Calculated properties

Q: What does r²SCAN-D4/SMD//B3LYP-D4 with no outer waters give for the aqueous conversion of [Y(C2H7O7P2)(H2O)6]²⁺ (square antiprismatic, singlet, ligand bound by 2 phosphoryl O, protonated at alcohol O and phosphoryl O ×3) to [Y(C2H7O7P2)(H2O)8]²⁺ (capped square antiprismatic, singlet, ligand bound by 1 phosphoryl O, protonated at alcohol O and phosphoryl O ×3) (balanced by liquid water; ligand, in any protonation state: 1-hydroxyethane-1,1-diphosphonate) (remark: not checked against measurements)?
A: The standard free energy change ΔG° at 25 °C is 21.7 kJ/mol.